First-principles data

Calculations on substitutional N on an O site near the amorphous HfO2/amorphous InGa3Zn2O8 interface (site in the amorphous InGa3Zn2O8 film, 2.3 Å off interface 1, bonds to 2 gallium and 1 indium) with HSE06 (remark: one site in one model) yield a net spin polarization N↑ − N↓ in charge state +3 of 0.00 μB, a minimum bond length at the N atom (N–O bond), charge state +3 of 1.390 angstrom and an IAO partial charge on N (charge state +3) of -0.12 e. Calculations on an O vacancy with added N near the interface of amorphous La2O3 on amorphous SiO2 (0.5 Å into the amorphous La2O3 from interface 1) with HSE06 (remark: one site in one model) yield a net spin polarization N↑ − N↓ in charge state -1 of 0.00 μB, a minimum bond length at the N atom (N–Si bond), charge state -1 of 1.636 angstrom and an IAO partial charge on N (charge state -1) of -1.01 e. With HSE06, we obtain for substitutional N on an O site near the amorphous Al2O3/amorphous In3GaZn2O8 interface (distance to interface 1 = 0.1 Å, in a-In3GaZn2O8, nearest neighbors 1 × Al, 1 × Ga, 1 × In) (remark: one site in one model; its depth differs with its charge) a net spin polarization N↑ − N↓ in charge state +5 of 0.00 μB, a minimum bond length at the N atom (N–O bond), charge state +5 of 1.193 angstrom and an IAO partial charge on N (charge state +5) of 0.34 e. Calculations on an O vacancy with 2 N in place of 2 O beside it near the interface of orthorhombic Hf0.5Zr0.5O2(100) on amorphous Al2O3 (0.7 angstroms inside the Al2O3 (amorphous) from interface 1) with HSE06 (remark: one site in one model) yield a net spin polarization N↑ − N↓ in charge state -1 of 1 μB and a largest atomic Hirshfeld spin population, on Hf, charge state -1 of 0.33 μB. Calculations on a Si vacancy near the interface in a ZrO2/SiO2/Si(001) stack (SiO2/Si(001) interface 1 at the upper face of the Si, 1.7 Å deep in Si, site with Si coordination number 4) with HSE06 (remark: one site in one model) yield a net spin polarization N↑ − N↓ in charge state -2 of 0.00 μB and a smallest Si-Si interatomic distance across the vacant site (charge state -2) of 3.25 angstrom. Calculations on an O vacancy with added N near the interface of monoclinic HfO2(001) on amorphous SiO2 (5.9 Å into the monoclinic HfO2 from interface 1) with HSE06 (remark: one site in one model) yield a net spin polarization N↑ − N↓ in charge state +2 of 1 μB, a minimum bond length at the N atom (N–O bond), charge state +2 of 1.370 angstrom, an IAO partial charge on N (charge state +2) of -0.32 e and a largest atomic Hirshfeld spin population, on N, charge state +2 of 0.61 μB. With HSE06, we obtain for an O vacancy near the interface of SiO2 on the polar faces of Al0.25Ga0.75N (d = 4.4 Å into a-SiO2 from the metal-polar (0001) Al0.25Ga0.75N interface (#1), 2 Si nearest neighbours) (remark: one site in one model) a net spin polarization N↑ − N↓ in charge state +1 of 1 μB, a smallest Si-Si interatomic distance across the vacant site (charge state +1) of 5.72 angstrom and a largest atomic Hirshfeld spin population, on Si, charge state +1 of 0.71 μB. Calculations on As on the dangling-bond Si site of N_2O≡Si•, near the Si4O5N2-on-Si(001) interface (4.1 angstroms inside the Si4O5N2 (amorphous) from interface 1) with HSE06 (remark: one site in one model) yield a net spin polarization N↑ − N↓ in charge state -1 of 1 μB, a minimum bond length at the As atom (As–N bond), charge state -1 of 1.827 angstrom, an IAO partial charge on As (charge state -1) of 0.73 e and a largest atomic Hirshfeld spin population, on As, charge state -1 of 0.70 μB. Calculations on an adsorbed nickel atom on freestanding single-layer MoS2 (2H phase) under a biaxial tensile strain of 4% with HSE06 (remark: such sites, shapes and spins missed their lab check) yield a total magnetic moment (spin only) in charge state +1 of 1 μB, a shortest Ni–S interatomic distance at charge +1 of 2.26 angstrom, a z(Ni) − z(outer atomic plane), charge state q = +1 of 1.19 angstrom, a Bader partial charge on the Ni atom, cell charge +1 of 0.64 e, a total magnetic moment (spin only) in charge state 0 of 0.0 μB and a shortest Ni–S interatomic distance at charge 0 of 2.13 angstrom. With HSE06, we obtain for N substituting for O, with H added, near the a-HfO2/a-In2O3 interface (5.5 angstroms inside the In2O3 (amorphous) from interface 1) (remark: one site in one model; its depth differs with its charge) a net spin polarization N↑ − N↓ in charge state 0 of 0.00 μB. Calculations on an S-decorated regular C-C bond near the interface of SiO2 on polar 4H-SiC faces, model 4 (at a depth of 1.1 Å in 4H-SiC, measured from interface 1 between its Si face (0001) and SiO2) with HSE06 (remark: one site in one model) yield a net spin polarization N↑ − N↓ in charge state -2 of 0.00 μB, a minimum bond length at the S atom (S–C bond), charge state -2 of 1.792 angstrom and an IAO partial charge on S (charge state -2) of -0.32 e. With HSE06, we obtain for H_i in the interfacial region of GeO2 on Ge(110) (site in a-GeO2 at 4.8 Å from interface no. 2, coordinated by 1 O in the +1 state and by 1 O in the -1 state) (remark: one site in one model; the H stays a proton, with its electrons on the stack's own atoms) a net spin polarization N↑ − N↓ in charge state 0 of 1 μB, a minimum bond length at the H atom (H–O bond), charge state 0 of 0.966 angstrom, an IAO partial charge on H (charge state 0) of 0.42 e and a largest atomic Hirshfeld spin population, on Ge, charge state 0 of 0.51 μB. With HSE06, we obtain for Ga on Si's site near the interface of Si3N4 on the polar faces of Al0.25Ga0.75N (2.8 Å into the amorphous Si3N4 from interface 2, the N face, (000-1), of Al0.25Ga0.75N against Si3N4, at a site bonded to 4 N) (remark: one site in one model) a net spin polarization N↑ − N↓ in charge state 0 of 1 μB, a minimum bond length at the Ga atom (Ga–N bond), charge state 0 of 1.854 angstrom, an IAO partial charge on Ga (charge state 0) of 0.94 e and a largest atomic Hirshfeld spin population, on N, charge state 0 of 0.49 μB. Calculations on substitutional Mg on an Hf site near the amorphous HfO2/amorphous InGaZn4O7 interface (z = 0.7 Å into a-HfO2 (z = 0 at interface 1), bonding neighbors: 5 O) with HSE06 (remark: one site in one model) yield a net spin polarization N↑ − N↓ in charge state +2 of 0.00 μB, a minimum bond length at the Mg atom (Mg–O bond), charge state +2 of 1.932 angstrom and an IAO partial charge on Mg (charge state +2) of 1.63 e. Calculations on a near-interfacial V_Si center in a Si2N2O-on-Si(001) stack (Si side of interface 2, 3.5 Å in, site bound to 4 Si) with HSE06 (remark: one site in one model; its rebonding leaves an atom further out short of a bond) yield a net spin polarization N↑ − N↓ in charge state +1 of 1 μB, a smallest Si-Si interatomic distance across the vacant site (charge state +1) of 2.42 angstrom and a largest atomic Hirshfeld spin population, on Si, charge state +1 of 0.50 μB. Calculations on substitutional Zn on an Al site near the amorphous Al2O3/amorphous InGaZnO4 interface (z = 2.0 Å into a-Al2O3 (z = 0 at interface 2), bonding neighbors: 4 O) with HSE06 (remark: one site in one model) yield a net spin polarization N↑ − N↓ in charge state -1 of 0.00 μB, a minimum bond length at the Zn atom (Zn–O bond), charge state -1 of 1.847 angstrom and an IAO partial charge on Zn (charge state -1) of 1.56 e. Calculations on interstitial C near the interface of Al2O3 on 4H-SiC(0001) (4.0 Å into the amorphous Al2O3 from interface 2, the C face, (000-1), of 4H-SiC against Al2O3, bonded to 1 Al + 2 O at charge +2, bonded to 5 Al at charge -4) with HSE06 (remark: one site in one model; its depth differs with its charge) yield a net spin polarization N↑ − N↓ in charge state -3 of 1 μB, a minimum bond length at the C atom (C–Al bond), charge state -3 of 1.913 angstrom, an IAO partial charge on C (charge state -3) of -0.94 e and a largest atomic Hirshfeld spin population, on C, charge state -3 of 0.61 μB. With HSE06, we obtain for C substituting for O, with H added, near the a-Al2O3/a-InGa3Zn2O8 interface (5.9 angstroms inside the InGa3Zn2O8 (amorphous) from interface 1) (remark: one site in one model) a net spin polarization N↑ − N↓ in charge state +1 of 0.00 μB. With HSE06, we obtain for an As dangling bond backed by one each of As, Ga and In, with a NH2 group added, near the interface of Al2O3 on As-terminated In0.5Ga0.5As(001) (depth 0.9 Å in the In0.5Ga0.5As, upper As-terminated (001) face against Al2O3, interface 1) (remark: one site in one model; the passivant also bonds to other atoms; its depth differs with its charge) a net spin polarization N↑ − N↓ in charge state 0 of 0.00 μB. With r2SCAN, we obtain for an extra Ir atom in amorphous hydrogenated SiC (SiC:H) containing 42% H (charge: 0, configurational average over supercells) (remark: the glass is a bond-switching model; charge or spin leaves the guest in some cells) a total spin magnetic moment at the initial NEB endpoint of 1 μB, a closest-atom distance from Ir at the starting site for migration of 1.97 angstrom and a host strain energy at the start of the migration path of 3.55 eV. With HSE06, we obtain for a regular Si-Si bond with added H and Cl near the interface of SiO2 on Si0.75Ge0.25(001) strained to Si (1.6 Å into the Si0.75Ge0.25 from interface 1) (remark: one site in one model) a net spin polarization N↑ − N↓ in charge state 0 of 0.00 μB. With HSE06, we obtain for H_i in the interfacial region of SiO2 on Si(111) (site in a-SiO2 at 0.1 Å from interface no. 1, coordinated by 2 Si in the +1 state and by 1 Si in the -1 state) (remark: one site in one model) a net spin polarization N↑ − N↓ in charge state 0 of 1 μB, a minimum bond length at the H atom (H–Si bond), charge state 0 of 1.490 angstrom, an IAO partial charge on H (charge state 0) of -0.10 e and a largest atomic Hirshfeld spin population, on Si, charge state 0 of 0.44 μB. With HSE06, we obtain for the nitrogen vacancy with an added hydrogen atom near the interface of Si3N4 deposited on the polar faces of GaN (Si3N4/GaN interface #1 (Ga-polar, (0001)), 1.2 Å on the amorphous Si3N4 side) (remark: one site in one model) a net spin polarization N↑ − N↓ in charge state +1 of 1 μB, a minimum bond length at the H atom (H–Si bond), charge state +1 of 1.517 angstrom, an IAO partial charge on H (charge state +1) of -0.17 e and a largest atomic Hirshfeld spin population, on Si, charge state +1 of 0.32 μB. Calculations on the Ga_As centre near the interface of HfO2-capped GaAs(110) (1.1 Å deep in GaAs, measured from interface 1 (upper (110) face of GaAs against HfO2), 3 Ga + 1 Hf neighbours) with HSE06 (remark: one site in one model) yield a net spin polarization N↑ − N↓ in charge state +1 of 1 μB, a distance from the Ga atom to its nearest bonded neighbour, Ga, charge state +1 of 2.447 angstrom, an IAO partial charge on Ga (charge state +1) of -0.01 e and a largest atomic Hirshfeld spin population, on Ga, charge state +1 of 0.24 μB.